{"formula": "GaZn4Ni5", "sg": "P4/m", "case": "-3.6% uniaxial strain along [001]", "xc": "PBE", "average transverse strain [%]": 1.466}